[vdW-DF-cx] Sr2AuCu [Fm-3m]: minimum optical phonon frequency ω_min at the Γ point (imaginary modes negative) = 75.48 cm^-1
[DFT-r2SCAN] Zr2AgAl [P4/mmm, #123], +0.5% [110] uniaxial strain: minimum optical phonon frequency ω_min at the Γ point (imaginary modes negative) = 110.0 cm^-1
[HSE06+D3] InSbS4 [P2/m, #10], -1.5% [010] uniaxial strain: minimum optical phonon frequency ω_min at the Γ point (imaginary modes negative) = 72.79 cm^-1
[MACE-MPA-0+D3(BJ) (machine-learned potential)] NaCa2AsO [P4/mmm]: minimum optical phonon frequency ω_min at the Γ point (imaginary modes negative) = 90.10 cm^-1
[SG4] Ni3InSn2 [P6/mmm, #191]: minimum optical phonon frequency ω_min at the Γ point (imaginary modes negative) = 82.46 cm^-1
[SevenNet-l3i5 (machine-learned potential)] Sr6Bi3IBr2 [C2/m, #12]: minimum optical phonon frequency ω_min at the Γ point (imaginary modes negative) = 37.51 cm^-1
[DFT-PBEsol] TiMo7 [P4/mmm, #123], biaxially strained by -3% in the (001) plane, cell otherwise fixed: minimum optical phonon frequency ω_min at the Γ point (imaginary modes negative) = 169.3 cm^-1
[DFT-PBEsol] Ba3SrAu2O4Br2 [Cm, #8], constrained to the Ba3SrAu2O4I2 lattice: minimum optical phonon frequency ω_min at the Γ point (imaginary modes negative) = 38.00 cm^-1, direction-averaged optical dielectric constant = 3.823, mean long-wavelength refractive index = 1.955
[DFT-HSE06] Ag2In [Cmcm, #63], biaxially strained by +1.5% in the (001) plane: minimum optical phonon frequency ω_min at the Γ point (imaginary modes negative) = 61.51 cm^-1
[SevenNet-l3i5 (machine-learned potential)] B4NAs2Bi [I-4, #82]: minimum optical phonon frequency ω_min at the Γ point (imaginary modes negative) = 135.9 cm^-1
[MACE-MPA-0 (machine-learned potential)] Pd2Ag3 [C2/m, #12]: minimum optical phonon frequency ω_min at the Γ point (imaginary modes negative) = 102.3 cm^-1
[DFT-PBEsol] zinc selenide [R3m, #160]: minimum optical phonon frequency ω_min at the Γ point (imaginary modes negative) = 47.97 cm^-1
[DFT-r2SCAN] B2 ruthenium aluminide, +4.5% shear deformation between [001] and [110]: minimum optical phonon frequency ω_min at the Γ point (imaginary modes negative) = 294.0 cm^-1
[DFT-r2SCAN] Hf2TiTe3H6 [Cm, #8]: minimum optical phonon frequency ω_min at the Γ point (imaginary modes negative) = -88.06 cm^-1
[GFN1-xTB (tight binding)] Nb7Au [P4/mmm, #123]: minimum optical phonon frequency ω_min at the Γ point (imaginary modes negative) = 47.32 cm^-1
[DFT-PBEsol] MgHgZn3Te5 [R3m]: minimum optical phonon frequency ω_min at the Γ point (imaginary modes negative) = 20.30 cm^-1
[DFT-PBEsol] cubic BaF2 [Fm-3m], started as fluorite: minimum optical phonon frequency ω_min at the Γ point (imaginary modes negative) = 180.3 cm^-1, average lattice thermal conductivity at 300 K = 6.268 W/m-K, average κL at 300 K (isotopically pure) = 6.281 W/m-K [experiment: thermal conductivity 12 W/(m K)]
[DFT (LDA)] Ca2HgSi [Fm-3m, #225]: minimum optical phonon frequency ω_min at the Γ point (imaginary modes negative) = 92.61 cm^-1
[PET-OMat-S (machine-learned potential)] Mn2OsSi [Pmmm, #47]: minimum optical phonon frequency ω_min at the Γ point (imaginary modes negative) = 106.6 cm^-1
[PET-MAD-S 1.6 (machine-learned potential)] Rb2CdF6 [Fm-3m, #225]: minimum optical phonon frequency ω_min at the Γ point (imaginary modes negative) = 77.65 cm^-1
[PET-MAD-S 1.6 (machine-learned potential)] Li2SrCaAs2 [P-3m1, #164]: minimum optical phonon frequency ω_min at the Γ point (imaginary modes negative) = 95.96 cm^-1
[MACE-MPA-0 (machine-learned potential)] B19 VPt [Pmma], +0.8% uniaxial strain along [010]: minimum optical phonon frequency ω_min at the Γ point (imaginary modes negative) = 75.66 cm^-1
[DFT-PBEsol] YTiCu2 [P4/mmm]: minimum optical phonon frequency ω_min at the Γ point (imaginary modes negative) = 103.3 cm^-1
[SevenNet-0 (machine-learned potential)] Sr5Sb2OTe [P4/mmm, #123], constrained to the Ba5Sb2OTe lattice: minimum optical phonon frequency ω_min at the Γ point (imaginary modes negative) = -115.0 cm^-1
[DFT-r2SCAN] InGa3As3N [Pm, #6], +3.6% [001] uniaxial strain: minimum optical phonon frequency ω_min at the Γ point (imaginary modes negative) = 59.15 cm^-1
[DFT-HSE06] zirconium monogermanide [Cmcm, #63], biaxially strained by -3% in the (001) plane: minimum optical phonon frequency ω_min at the Γ point (imaginary modes negative) = 106.7 cm^-1
[DFT-HSE06] SrNiAuCd [R3m, #160], biaxially strained by +4.5% in the (11-20) plane: minimum optical phonon frequency ω_min at the Γ point (imaginary modes negative) = 59.38 cm^-1
[DFT-r2SCAN] CsK2InCl6 [R3, #146], biaxially strained by -2% in the (0001) plane: minimum optical phonon frequency ω_min at the Γ point (imaginary modes negative) = 37.02 cm^-1, direction-averaged optical dielectric constant = 2.414, mean long-wavelength refractive index = 1.554, birefringence n∥ − n⊥ relative to the optic axis = 0.000
[DFT-HSE06] BaCaBiTaO6 [Cm, #8]: minimum optical phonon frequency ω_min at the Γ point (imaginary modes negative) = -58.24 cm^-1
[DFT-PBEsol] Ba3Mg3SbAs2H3 [R3, #146]: minimum optical phonon frequency ω_min at the Γ point (imaginary modes negative) = 69.53 cm^-1, direction-averaged optical dielectric constant = 8.945, mean long-wavelength refractive index = 2.991, birefringence n∥ − n⊥ relative to the optic axis = -0.123
[DFT-PBEsol] ZnAl2SeS3 [Cm, #8]: minimum optical phonon frequency ω_min at the Γ point (imaginary modes negative) = 107.8 cm^-1, direction-averaged optical dielectric constant = 5.680, mean long-wavelength refractive index = 2.383
[PET-OMat-S (machine-learned potential)] Cd4HgS3Te2 [R3m, #160]: minimum optical phonon frequency ω_min at the Γ point (imaginary modes negative) = 19.45 cm^-1